We ran r2SCAN+U on rhombohedral Ag1 O6 Ta1 W1 in R3 and found that its ρ is 8.14 g/cm^3 and its energy relative to competing phases is 25 meV/atom.
We ran r2SCAN meta-GGA on tetragonal Cu2 Eu1 O4 in I4<sub>1</sub>/a and found that its ρ is 7.20 g/cm^3, its energy relative to competing phases is -67 meV/atom, its cohesive energy is 4.69 eV/atom and its electronic DOS g(E<sub>F</sub>) is 0.50 per eV per atom.
We ran r2SCAN+U on triclinic Lu1 O6 V2 in P-1 and found that its ρ is 5.89 g/cm^3 and its energy relative to competing phases is 65 meV/atom.
We ran r2SCAN meta-GGA on Dy2Ga2Al in C2/m and found that its ρ is 7.59 g/cm^3, its energy relative to competing phases is 11 meV/atom and its electronic DOS g(E<sub>F</sub>) is 0.47 per eV per atom.
As measured, Ag2ZnSiS4 (monoclinic, Pc) has a density of 4.366 g/cm³ (calculated from X-ray cell). When kesterite Ag<sub>2</sub>ZnSiS<sub>4</sub> is calculated with r2SCAN meta-GGA, the ρ is 4.37 g/cm^3, the energy relative to competing phases is -16 meV/atom and the cohesive energy is 3.58 eV/atom.
We ran DFT (PBEsol) on tetragonal Ge3 Ta5 in I4/mcm and found that its ρ is 14.36 g/cm^3, its energy relative to competing phases is 13 meV/atom and its electronic DOS g(E<sub>F</sub>) is 0.47 per eV per atom.
We ran r2SCAN+rVV10 on La8P4S3 in R-3m and found that its ρ is 5.24 g/cm^3, its energy relative to competing phases is 31 meV/atom, its cohesive energy is 5.80 eV/atom and its electronic DOS g(E<sub>F</sub>) is 0.51 per eV per atom.
We ran r2SCAN+rVV10 on monoclinic Au2 F8 Zn1 in P2<sub>1</sub>/c and found that its ρ is 6.90 g/cm^3, its energy relative to competing phases is -41 meV/atom and its cohesive energy is 3.09 eV/atom.